DFT results

## Ba7 O16 Pb1 Si4 (Pm)
DFT (PBEsol) results
excess enthalpy over a mechanical mixture of Pnma Ba2SiO4 and Pnma Pb2SiO4: 2.774 meV atom⁻¹